Crystal & Space group & Functional & Theoretical bandgap [eV] \\
\hline
Ra2Pt3O8 & C2/m & HSE06 & 2.3 \\
Rb2KHgF6 & P-1 & HSE06 & 1.6 \\
MgHf3N & Cmcm & r²SCAN & 0.0 \\
Li2CdGe & Fm-3m & HSE06 & 0.0 \\
Na3Co3MnO8 & R-3m & HSE06 & 3.7 \\
RbCaInCl6 & P-31c & r²SCAN+rVV10 & 4.5 \\
Ba2ScGaTe5 & Cmc2_1 & r²SCAN+rVV10 & 0.8 \\
Zn4OF6 & P4_2/nmc & HSE06 & 5.2 \\